Calculated properties

When the (100) surface of Ti2GeSi3 [C2] (6.3 Å film) is calculated with PET-OMat-S (machine-learned potential), the surface energy per unit area is 1.67 J/m2. When the (010) surface plane of scandium indium nitride Sc4InN5 [Immm, no. 71] (film thickness 4.6 Å) is calculated with PET-OMat-S+D3(BJ) (machine-learned potential), the surface energy per unit area is 1.47 J/m2. We ran PET-OMat-S (machine-learned potential) on the (110) L10 NiFe surface [P4/mmm, no. 123] (film thickness 8.7 Å) and found that its surface energy per unit area is 2.49 J/m2. We ran RPBE on the (110) surface plane of zirconium titanium sulfide ZrTiS2 [P4mm, no. 99] (film thickness 9.8 Å) (remark: doubtful: it includes the strain energy of another functional's geometry) and found that its surface energy per unit area is 0.16 J/m2. We ran r²SCAN on the (010) beta-FeB surface (film thickness 8.8 Å) (remark: doubtful: it includes the strain energy of another functional's geometry) and found that its surface energy per unit area is 2.98 J/m2. We ran GGA-PBEsol on the (001) rock-salt InN surface [Fm-3m, no. 225] (film thickness 4.7 Å) and found that its surface energy per unit area is 0.92 J/m2. We ran SevenNet-l3i5 (machine-learned potential) on the (11-20) surface plane of platinum telluride PtTe [R-3m, no. 166] (film thickness 4.0 Å) and found that its surface energy per unit area is 0.78 J/m2. When the (110) alpha-MoSi2 surface [I4/mmm, no. 139] (film thickness 11.3 Å) is calculated with GGA-PBEsol, the surface energy per unit area is 2.44 J/m2.